First-principles data

Calculations on the reaction O-H* + GaMe3 → O-GaMe2* + CH4 (GaMe3 = trimethylgallium) at a full inhibitor layer of aniline (bound by aniline + OH* → C6H6N* + H2O; 4.2 per nm²), less one molecule per cell, on amorphous HfO₂ surface with an OH density of 6.7 nm⁻² (1.19 nm² cell, gas at 10 Pa) with transition-state theory on rev-vdW-DF2//r2SCAN+rVV10 (remark: not checked against measurements; one patch of a glass that a learned potential made; with estimated vibrations) yield an activation energy of the reaction from the adsorbed state, from the local Arrhenius slope at 250 °C of 0.50 eV, a log10 of the rate constant from the adsorbed state in s⁻¹ at 250 °C of 3.8, a log10 k_r (reverse reaction, k_r in s⁻¹) at 250 °C of -7.3, an Arrhenius activation energy of the gaseous product's desorption step, 250 °C of 0.04 eV, a log10(k_des/s⁻¹) of the gaseous product at 250 °C of 12.3 and a base-10 logarithm of the reactive sticking coefficient, 250 °C of -8.0.